Task: estimate the r2SCAN+rVV10 result for C10H10Cl2N2 [P-1].
Answer: elastic constant (C45) 1.8 GPa, elastic constant (C46) -1.5 GPa and elastic constant (C56) -1.2 GPa

Q: What does r2SCAN+U give for Co6O5F7 [P1]?
A: The elastic constant (C45) is 15.8 GPa, the elastic constant (C46) is 4.9 GPa and the elastic constant (C56) is 20.1 GPa.

Task: estimate the r²SCAN result for CrAu7 [Fm-3m].
Answer: elastic constant (C11) 167 GPa, elastic constant (C12) 136 GPa and elastic constant (C44) 36.6 GPa

Q: What does r²SCAN give for La2O2(O2) [Immm]?
A: The elastic constant (C44) is 4.4 GPa, the elastic constant (C55) is 43.8 GPa and the elastic constant (C66) is 47.9 GPa.

Task: estimate the r2SCAN+rVV10 result for C12H14Cl2N2Sn [P21/c].
Answer: elastic constant (C44) 6.5 GPa, elastic constant (C55) 4.1 GPa, elastic constant (C66) 34.9 GPa, elastic constant (C15) -1.6 GPa, elastic constant (C25) 2.7 GPa and elastic constant (C35) -3.0 GPa

Task: estimate the r2SCAN+rVV10 result for diyttrium tritelluride [Fddd].
Answer: elastic constant (C44) 19.0 GPa, elastic constant (C55) 28.6 GPa and elastic constant (C66) 19.8 GPa

Task: estimate the r²SCAN result for Ba3Pd3Ga [C2/m].
Answer: elastic constant (C44) 15.7 GPa, elastic constant (C55) 16.2 GPa, elastic constant (C66) 9.5 GPa, elastic constant (C15) 0.9 GPa, elastic constant (C25) 1.1 GPa and elastic constant (C35) -4.2 GPa

Task: estimate the r²SCAN result for Li2Ba2CeO5 [C2/m].
Answer: elastic constant (C44) 50.7 GPa, elastic constant (C55) 46.9 GPa, elastic constant (C66) 36.1 GPa, elastic constant (C15) 3.8 GPa, elastic constant (C25) 7.6 GPa and elastic constant (C35) -5.7 GPa

Task: estimate the r2SCAN+rVV10 result for AgAlGeTe4 [I-4].
Answer: elastic constant (C16) -0.4 GPa

Task: estimate the r²SCAN result for NaInGe2O6 [C2/c].
Answer: elastic constant (C44) 42.6 GPa, elastic constant (C55) 29.1 GPa, elastic constant (C66) 54.7 GPa, elastic constant (C15) 15.9 GPa, elastic constant (C25) 11.4 GPa and elastic constant (C35) 17.5 GPa

Q: What does r²SCAN give for SrLa2RhO6 [P21/c]?
A: The elastic constant (C11) is 201 GPa, the elastic constant (C12) is 145 GPa, the elastic constant (C13) is 87.8 GPa, the elastic constant (C22) is 221 GPa, the elastic constant (C23) is 90.7 GPa and the elastic constant (C33) is 188 GPa.

Q: What does r²SCAN give for Ca2CuZn2P3 [P63/mmc]?
A: The elastic constant (C11) is 176 GPa, the elastic constant (C12) is 43.7 GPa, the elastic constant (C13) is 35.2 GPa, the elastic constant (C33) is 124 GPa and the elastic constant (C44) is 42.0 GPa.

Task: estimate the r²SCAN result for Zn2InGaO5 [P63/mmc].
Answer: elastic constant (C11) 249 GPa, elastic constant (C12) 143 GPa, elastic constant (C13) 124 GPa, elastic constant (C33) 274 GPa and elastic constant (C44) 52.9 GPa

Task: estimate the r²SCAN result for Y5Mg13Cu5 [Cmcm].
Answer: elastic constant (C44) 29.5 GPa, elastic constant (C55) 47.7 GPa and elastic constant (C66) 51.0 GPa

Task: estimate the r²SCAN result for Ni2Pd3Pt [C2/m].
Answer: elastic constant (C44) 94.3 GPa, elastic constant (C55) 99.9 GPa, elastic constant (C66) 91.5 GPa, elastic constant (C15) -5.5 GPa, elastic constant (C25) 6.0 GPa and elastic constant (C35) -4.9 GPa

Q: What does r²SCAN give for Rh5PtGa6 [Immm]?
A: The elastic constant (C44) is 76.0 GPa, the elastic constant (C55) is 121 GPa and the elastic constant (C66) is 73.4 GPa.

Task: estimate the r²SCAN result for ATH [P212121].
Answer: elastic constant (C44) 79.9 GPa, elastic constant (C55) 83.6 GPa and elastic constant (C66) 110 GPa

Q: What does r²SCAN give for Ba3Zn4Ga2 [C2/m]?
A: The elastic constant (C11) is 46.3 GPa, the elastic constant (C12) is 28.7 GPa, the elastic constant (C13) is 29.4 GPa, the elastic constant (C22) is 53.1 GPa, the elastic constant (C23) is 25.0 GPa and the elastic constant (C33) is 48.9 GPa.

Q: What does r²SCAN give for Y3Pt2AgIn3 [P-62m]?
A: The elastic constant (C11) is 163 GPa, the elastic constant (C12) is 62.5 GPa, the elastic constant (C13) is 80.7 GPa, the elastic constant (C33) is 118 GPa and the elastic constant (C44) is 59.3 GPa.

Q: What does r²SCAN give for Ca5Au2Sn [I4/mcm]?
A: The elastic constant (C11) is 66.0 GPa, the elastic constant (C12) is 30.5 GPa, the elastic constant (C13) is 30.8 GPa, the elastic constant (C33) is 44.2 GPa, the elastic constant (C44) is 23.6 GPa and the elastic constant (C66) is 27.1 GPa.

Q: What does r²SCAN give for Sc6Ge2Te3S [C2/m]?
A: The elastic constant (C44) is 70.0 GPa, the elastic constant (C55) is 45.4 GPa, the elastic constant (C66) is 40.5 GPa, the elastic constant (C15) is 13.5 GPa, the elastic constant (C25) is -7.7 GPa and the elastic constant (C35) is -6.6 GPa.

Q: What does r2SCAN+rVV10 give for AuSn4P2 [C2/m]?
A: The elastic constant (C11) is 122 GPa, the elastic constant (C12) is 48.0 GPa, the elastic constant (C13) is 58.1 GPa, the elastic constant (C22) is 114 GPa, the elastic constant (C23) is 24.3 GPa and the elastic constant (C33) is 81.0 GPa.

Q: What does r2SCAN+rVV10 give for BaAg2GeSe3S [P1]?
A: The elastic constant (C24) is -4.5 GPa, the elastic constant (C25) is 4.6 GPa, the elastic constant (C26) is -7.3 GPa, the elastic constant (C34) is -6.5 GPa, the elastic constant (C35) is 8.9 GPa and the elastic constant (C36) is -3.5 GPa.

Q: What does r²SCAN give for tungstia [Pbcm]?
A: The elastic constant (C44) is 73.4 GPa, the elastic constant (C55) is 66.2 GPa and the elastic constant (C66) is 56.4 GPa.

Task: estimate the r²SCAN result for U3Pd3Sb4 [I-43d].
Answer: elastic constant (C11) 152 GPa, elastic constant (C12) 66.0 GPa and elastic constant (C44) 45.8 GPa

Q: What does r²SCAN give for Ti4CNS2 [P-3m1]?
A: The elastic constant (C11) is 343 GPa, the elastic constant (C12) is 102 GPa, the elastic constant (C13) is 111 GPa, the elastic constant (C33) is 372 GPa, the elastic constant (C44) is 152 GPa and the elastic constant (C14) is -3.2 GPa.

Q: What does r2SCAN+U give for ZnMn2F6 [P42/mnm]?
A: The elastic constant (C11) is 116 GPa, the elastic constant (C12) is 92.9 GPa, the elastic constant (C13) is 84.0 GPa, the elastic constant (C33) is 178 GPa, the elastic constant (C44) is 30.8 GPa and the elastic constant (C66) is 76.9 GPa.

Task: estimate the r²SCAN result for La2Zn3Sn3 [Pmmm].
Answer: elastic constant (C11) 99.1 GPa, elastic constant (C12) 36.4 GPa, elastic constant (C13) 53.2 GPa, elastic constant (C22) 92.2 GPa, elastic constant (C23) 31.4 GPa and elastic constant (C33) 74.0 GPa

Task: estimate the r2SCAN+rVV10 result for C10H8ClN3O2 [P-1].
Answer: elastic constant (C24) 2.1 GPa, elastic constant (C25) 2.4 GPa, elastic constant (C26) -1.0 GPa, elastic constant (C34) -0.5 GPa, elastic constant (C35) 7.1 GPa and elastic constant (C36) -0.3 GPa

Q: What does r2SCAN+rVV10 give for C28H40O2 [P-1]?
A: The elastic constant (C44) is 8.6 GPa, the elastic constant (C55) is 4.4 GPa, the elastic constant (C66) is 11.9 GPa, the elastic constant (C14) is -1.1 GPa, the elastic constant (C15) is -0.7 GPa and the elastic constant (C16) is 5.6 GPa.

Task: estimate the r²SCAN result for Ti4RuS8 [C2/m].
Answer: elastic constant (C11) 141 GPa, elastic constant (C12) 52.6 GPa, elastic constant (C13) 48.0 GPa, elastic constant (C22) 169 GPa, elastic constant (C23) 42.7 GPa and elastic constant (C33) 172 GPa

Q: What does r²SCAN give for ScTi5Ru6 [Immm]?
A: The elastic constant (C11) is 350 GPa, the elastic constant (C12) is 113 GPa, the elastic constant (C13) is 182 GPa, the elastic constant (C22) is 418 GPa, the elastic constant (C23) is 112 GPa and the elastic constant (C33) is 352 GPa.